We ran r2SCAN on AlTiLiB6 (0001) in P6mm, hexagonal and found that its specific surface energy is 1.04 J m-2.
When SiSe in Cmc21 is calculated with r2SCAN+rVV10, the cell volume per atom is 24.4 Å³ per atom.
When Ti9In2N8 in P-3m1, trigonal (spin-orbit: if heavy) is calculated with linear response in r2SCAN, the r2SCAN electron-phonon coupling constant λ including any spin-orbit correction is 0.67.
We ran r2SCAN+rVV10 on GaCd2SbS2 in Cmc2_1, orthorhombic and found that its density is 5.10 g/cm^3, its energy relative to competing phases is 22 meV/atom and its cohesive energy is 3.01 eV per atom.